Simulation summary

## the reactant complex of the gas-phase protolysis Al(C2H5)3 + HCOOH → Al(C2H5)2(HCOO) + C2H6, singlet
PW6B95-D3(BJ)//ωB97X-D3(BJ) results
remark: not checked against measurements
298 K enthalpy referenced to the isolated reactants: -80.1 kJ mol⁻¹